Simulation summary

1. I4/mmm WSi2(001) on Pcca BiGaO3(100): r2SCAN+rVV10 (remark: this method failed a lab check: work of separation) work of separation 2.38 J/m^2
2. Sr₄As₂O(001)/Si₃Ge(110) [diamond structure (100)] junction: r2SCAN+rVV10 with HSE06 band edges VBM of Sr₄As₂O relative to Si₃Ge -0.23 eV, CBM of Sr₄As₂O relative to Si₃Ge 0.69 eV
3. Sr₃P₂O₈(0001) on a TlBiTe₂(0001) substrate: r2SCAN+rVV10 work of separation 0.34 J/m^2, shortest film–substrate distance 2.67 Å, interfacial dipole energy -1.39 eV
4. Bi₂Al₄O₉(100)/SnSe(010) (Cmcm) junction: r2SCAN+rVV10 with HSE06 band edges VBM of Bi₂Al₄O₉ relative to SnSe -1.53 eV, CBM of Bi₂Al₄O₉ relative to SnSe 1.84 eV
5. Co₂Si(100) on a CaF₂(111) substrate: r2SCAN+rVV10 (remark: this method failed a lab check: work of separation) work of separation 1.36 J/m^2
6. CoSi₂(110)/monolayer h-BN junction: r2SCAN+rVV10 with HSE06 band edges n-type SBH 3.487 eV, p-type SBH 2.134 eV
7. Ag₃PS₄(110)/RbLuSe₂(101̄1) junction: r2SCAN+rVV10 with HSE06 band edges VBM of Ag₃PS₄ relative to RbLuSe₂ -0.82 eV, CBM of Ag₃PS₄ relative to RbLuSe₂ -1.18 eV
8. Ni(100)/monolayer MoS₂ junction: r2SCAN+rVV10 with HSE06 band edges (remark: this method failed a lab check: a barrier's change between two contacts, against spectra) n-type SBH 0.806 eV, p-type SBH 1.271 eV
9. CuInTe₂(001)/ZnSnSb₂(100) junction, lattice match 2: r2SCAN+rVV10 with dielectric-dependent hybrid r2SCAN band edges (remark: not checked against measurements) VBM of CuInTe₂ relative to ZnSnSb₂ -0.07 eV, CBM of CuInTe₂ relative to ZnSnSb₂ 0.39 eV
10. CoSi₂(110) on a CoSi(110) substrate: r2SCAN+rVV10 work of separation 2.87 J/m^2, shortest film–substrate distance 2.23 Å, Φ(CoSi₂) − Φ(CoSi) -0.10 eV
11. monoclinic Al₂O₃(100) on a Nb(110) substrate: r2SCAN+rVV10 (remark: this method missed its lab check) clamped-ion relative permittivity of the film in the thickness direction 3.02
12. Zr₃GeO₈(001) on a HfO₂(001) (Pbca) substrate: r2SCAN+rVV10 work of separation 3.33 J/m^2, shortest film–substrate distance 2.11 Å, interfacial dipole energy -0.62 eV
13. TiW(100) [bcc (100)]/AlN(101̄0) interface: r2SCAN+rVV10 with HSE06 band edges (remark: this method failed a lab check: a barrier's change between two metals on one substrate) n-type SBH 2.01 eV, p-type SBH 3.63 eV
14. Mo(110) contact on 4H-SiC(0001) with Si replaced by P at the interface, impurity sheet density 0.61×10¹⁴ cm⁻²: r2SCAN (remark: the reference site may not be converged; an idealized interface; this method failed its lab check on Si and Ge) segregation energy from bulk 4H-SiC -1.56 eV
15. NiSi₂(001)/Si(001) junction with La replacing Ni at the interface, impurity sheet density 1.69×10¹⁴ cm⁻²: r2SCAN (remark: another sort of site lies lower; a lone dopant may differ; an idealized interface; this method failed its lab check) ΔE (interface interstitial minus main interface site) -0.74 eV, substitutional site energy on the Ni site at the interface, relative to the main interface site 0.00 eV, substitutional impurity energy on the nickel site in the bulk region of NiSi₂, referenced to the principal interface site 3.32 eV, substitutional impurity energy on the silicon site in the bulk region of NiSi₂, referenced to the principal interface site 2.74 eV
16. Ag₂BaGeS₄(110) on a HfS₂(0001) substrate: r2SCAN+rVV10 work of separation 0.38 J/m^2, shortest film–substrate distance 2.47 Å, interfacial dipole energy -0.63 eV
17. B substituting for Al or Ga at the AlN/GaN(0001) interface, impurity sheet density 2.85×10¹⁴ cm⁻²: HSE06 segregation energy E_seg from the GaN interior 0.00 eV, segregation energy E_seg from the AlN interior -0.12 eV, energy of partitioning from GaN into AlN 0.11 eV
18. CaSi deposited on CdZnTe₂(001): r2SCAN with HSE06 band edges (remark: this method failed a lab check: a barrier's change between two contacts on one III–V crystal; this method failed a lab check: a barrier's change between two nitrides or other such compounds on Si or Ge) n-type SBH 0.03 eV, p-type SBH 1.45 eV
19. ZrNi₂Ga deposited on InAlAs₂(110): r2SCAN with HSE06 band edges (remark: this method failed its lab check) n-type SBH 0.35 eV, p-type SBH 1.01 eV
20. film of In(101) on LiCl(001): r2SCAN+rVV10 with HSE06 band edges n-type SBH 3.72 eV
21. LaYO₃(100)/VFeSb(110) junction: r2SCAN+rVV10 with HSE06 band edges VBM of LaYO₃ relative to VFeSb -3.19 eV, CBM of LaYO₃ relative to VFeSb 1.72 eV
22. largely disordered Tl₃Nb electrode on a-Al₂O₃: r2SCAN (remark: a learned potential made the glass) separated-electrode WF 3.659 eV, unrelaxed work of separation 0.656 J/m^2
23. Pb electrode on a-HfO₂: r2SCAN with HSE06 band edges (remark: a learned potential made the glass; doubtful) p-type SBH 3.752 eV
24. P63/mmc Ta2AlC(0001) on P63mc BeO(0001)A: r2SCAN+rVV10 with HSE06 band edges (remark: this method failed a lab check: a barrier's change between two metals on one substrate) n-type SBH 4.29 eV, p-type SBH 5.30 eV
25. EuSi₂ deposited on Ge(110): r2SCAN specific interfacial energy 0.24 J/m^2
26. Co3Os on amorphous ZrO2: r2SCAN with HSE06 band edges (remark: a learned potential made the glass; doubtful) p-type SBH 3.446 eV
27. La₂Zr₂O₇(110) on a NiSi₂(110) substrate: r2SCAN+rVV10 (remark: an idealized interface; this method failed its lab check) inverse areal capacitance of the interface with ions free to relax 1.9 m²/F, ΔEOT (relaxed ions) 0.6 Å
28. monolayer BiOBr on Sb(01-12): r2SCAN+rVV10 with HSE06 band edges (remark: this method failed a lab check: a barrier's change between two contacts, against spectra) p-type SBH 3.391 eV
29. Fd-3m MgCu2(111) on P-3m1 Ba5Ta4O15(0001): r2SCAN+rVV10 (remark: this method failed a lab check: work of separation) work of separation 1.47 J/m^2
30. film of Co(0001) on rutile-structured TiO₂(101): r2SCAN+rVV10 with HSE06 band edges n-type SBH 0.48 eV
31. film of Pb(111) on YTaO₄(010): r2SCAN+rVV10 with HSE06 band edges n-type SBH 1.03 eV
32. crystalline NbW electrode on a-HfO₂: r2SCAN with HSE06 band edges (remark: a learned potential made the glass; doubtful) p-type SBH 4.001 eV